* B1 beryllium monoxide: HSE06 computed energy gap 10.30 eV; vs experimental value: BeO (bromellite, P63mc): band gap = 10.2 eV
* TiSi3 (Pmma): r²SCAN computed energy gap 0.00 eV
* orthorhombic CaMo (Cmcm): r²SCAN computed energy gap 0.00 eV
* Al6TaV3O16 (P-1): HSE06 computed energy gap 2.98 eV
* orthorhombic Ba3MoOSe4 (Pnma): r²SCAN computed energy gap 1.21 eV
* orthorhombic germanium disulphide (Fdd2): DD-r2SCANH with spin-orbit coupling computed energy gap 4.16 eV; vs experimental value: GeS2 (amorphous): optical gap = 3.15 eV
* trigonal ZnTi2GeS6 (P-3m1): r2SCAN+rVV10 computed energy gap 0.00 eV
* Cr3Ta7O19 (Pm): HSE06 computed energy gap 0.51 eV
* Mg2ZrO3 (P63/mmc): r²SCAN computed energy gap 0.27 eV
* triclinic BaPbCr2O5 (P-1): r2SCAN+U computed energy gap 1.29 eV
* triclinic GeSbSe4 (P-1): r2SCAN+rVV10 computed energy gap 0.80 eV
* orthorhombic CdAlSbSe (Pmn21): r2SCAN+rVV10 computed energy gap 1.15 eV
* Mg3Rh2H12 (P-3): HSE06 computed energy gap 3.30 eV
* hexagonal Ti2MoMn2AlC4 (P-6m2): r²SCAN computed energy gap 0.00 eV
* orthorhombic InAlO3 (Pnma): HSE06 computed energy gap 4.21 eV
* tetragonal iron orthotantalate (I41/a): r²SCAN computed energy gap 1.43 eV
* Sc2AlN3 (P-3m1): r²SCAN computed energy gap 0.78 eV
* monoclinic GaTi2SiN5 (C2/c): r²SCAN computed energy gap 0.80 eV
* monoclinic CaNiSnN2 (P21/m): r²SCAN computed energy gap 0.00 eV
* orthorhombic CuNbO2(CO3) (Pccn): r²SCAN computed energy gap 0.43 eV
* triclinic NaCuSn2F10·2H2O (P1): HSE06 computed energy gap 1.84 eV
* Pm3Ag2 (P4/mmm): r²SCAN (remark: 4f levels left out) computed energy gap 0.00 eV
* orthorhombic SrZnSn5 (Cmc21): r²SCAN computed energy gap 0.00 eV
* orthorhombic Si2B11P (Cmc21): HSE06 computed energy gap 3.45 eV